When ordered In0.25Ga0.75N in Pm (uniaxial strain ε = -2% along [010]) is calculated with SCAN, the hole mass (harmonic mean over directions) is 0.372 m_e, the energy relative to the unstrained cell is 4.305 meV/atom and the uniaxial stress, positive in tension is -5.307 GPa.
We ran GGA-PBEsol on ordered Ge0.25Si0.75C in P3m1 (uniaxial strain ε = +0.75% along [0001]) and found that its hole mass (harmonic mean over directions) is 0.580 m_e, its energy relative to the unstrained cell is 0.900 meV/atom and its uniaxial stress, positive in tension is 3.787 GPa.
When OsRuAs4 in P2/m is calculated with GGA-PBE (remark: doubtful), the hole mass (harmonic mean over directions) is 0.847 m_e.
When Na2H2OS in Pm is calculated with GGA-PBE (remark: doubtful), the hole mass (harmonic mean over directions) is 1.458 m_e.
We ran GGA-PBE on Zr3Si3N8 in R3 (uniaxial strain ε = -0.5% along [0001]) and found that its hole mass (harmonic mean over directions) is 1.926 m_e, its energy relative to the unstrained cell is 0.294 meV/atom and its uniaxial stress, positive in tension is -1.514 GPa.
When Ga2AlN3 in Imm2 (+2% uniaxial strain along [010], other dimensions held) is calculated with r²SCAN, the hole mass (harmonic mean over directions) is 0.523 m_e, the energy relative to the unstrained cell is 5.285 meV/atom and the uniaxial stress, positive in tension is 7.540 GPa.
When BaSnBr4 in P4/nmm is calculated with rVV10, the hole mass (harmonic mean over directions) is 1.038 m_e.
When ordered MoTe0.75S1.25 in Cm is calculated with DFT-LDA, the hole mass (harmonic mean over directions) is 1.080 m_e.
We ran GGA-PBEsol on AlTaO4 in Cmc21 (remark: doubtful) and found that its hole mass (harmonic mean over directions) is 1.253 m_e.
We ran DFT-LDA on Ga7P2As5 in R3m and found that its hole mass (harmonic mean over directions) is 0.106 m_e.
We ran GGA-PBEsol on Ba2SrTi3O9 in Amm2 (remark: doubtful) and found that its hole mass (harmonic mean over directions) is 1.177 m_e.
When Mg5Zn2O7 in C2/m is calculated with r²SCAN, the hole mass (harmonic mean over directions) is 1.578 m_e.
When Li2TaSbO6 in R3 is calculated with RPBE (remark: doubtful), the hole mass (harmonic mean over directions) is 2.333 m_e.
When SnSi5C6 in Cm (-3.6% biaxial strain in (001), no Poisson relaxation) is calculated with r²SCAN, the hole mass (harmonic mean over directions) is 0.776 m_e, the energy relative to the unstrained cell is 51.70 meV/atom and the mean in-plane stress, positive in tension is -21.99 GPa.
When AuBr in P42/ncm is calculated with LDA (VWN), the hole mass (harmonic mean over directions) is 0.649 m_e.
We ran GGA-PBEsol on NaO in P-62m and found that its hole mass (harmonic mean over directions) is 2.599 m_e.